DFT results

crystal & space group & system & functional & calculated band gap [eV] & lab value \\
\hline
SnSi4Ge5 & I-4m2 & (001) in-plane biaxial strain of -1.2% & HSE06 & 0.9 & - \\
zinc-blende GaP & F-43m & - & PBEsol & 1.5 & band gap = 2.24 eV (p-type) \\
Ge3Si3N8 & Pm & - & HSE06@PBE & 4.8 & - \\
ZrSiO4 & P2_1 & in the unit cell of ZrTiO4 & r2SCAN & 4.7 & unstrained ZrSiO4 (phase not stated): band gap = 6.5 eV \\